DFT results

G0W0 from r²SCAN, with spin-orbit coupling where it matters, averaged at 300 K, over all directions run on ordered Ga0.75Al0.25Sb in P-43m finished: mean hole mass by G0W0 = 0.313 mₑ
G0W0 from r²SCAN, with spin-orbit coupling where it matters, averaged at 300 K, over all directions run on calcite-type ScBO3 finished: mean hole mass by G0W0 = 2.98 mₑ
G0W0 from r²SCAN, with spin-orbit coupling where it matters, averaged at 300 K, over all directions run on Mg2HgSe3 in Imm2 finished: mean hole mass by G0W0 = 0.817 mₑ
G0W0 from r²SCAN, with spin-orbit coupling where it matters, averaged at 300 K, over all directions run on LiSrAs in Pnma finished: mean hole mass by G0W0 = 0.505 mₑ
G0W0 from r²SCAN, with spin-orbit coupling where it matters, averaged at 300 K, over all directions run on CaMg2N2 in P-3m1, start: r²SCAN, carriers: holes finished: mean hole mass by G0W0 = 1.14 mₑ
G0W0 from r²SCAN, with spin-orbit coupling where it matters, averaged at 300 K, over all directions run on Ge4Se3S in Pmn21 finished: mean hole mass by G0W0 = 0.393 mₑ